{"compound": "h-BN", "space_group": "No. 194", "method": "GW (G₀W₀@LDA)", "computed band gap [eV]": 5.0, "experiment": "band gap 6.4 eV (hexagonal, approximate)"}
{"compound": "SiO₂", "space_group": "No. 141", "method": "LDA", "remark": "doubtful: it includes the strain energy of another functional's geometry", "energy of formation [eV per atom]": -3.1, "experiment": "SiO2 (amorphous): formation enthalpy -903.49 kJ/mol (298.15 K)"}